crystal & system & method & remark & excess energy per surface area (mean of both faces, relative to the crystal and free HF at 0 K) [J/m²] & energy relative to the bulk monoclinic (P21/c) phase and free HF at 0 K [meV per cation] \\
\hline
t-Hf0.5Zr0.5O2 (001) slab in vacuum (P42/nmc, 6 cation layers) & hkl relative to a 3.6 Å × 3.6 Å × 5.2 Å cell, alternating Hf and Zr cation planes, each surface covered with 1 HF per 26 Å² cell & r2SCAN on r2SCAN+rVV10 geometries & not checked against measurements; the film left that phase as it relaxed, and what it became depends on the search & -0.178 & 66.2 \\